First-principles data

| Crystal | Symmetry | Case | Theory | Theoretical bandgap energy [eV] |
|---|---|---|---|---|
| TaWS2Se2 | No. 156 | +2.4% uniaxial strain along [1-100] | PBE+D3(BJ) | 0.00 |
| CsBSe3 | No. 14 | -3% uniaxial strain along [010] | HSE06@PBE | 2.58 |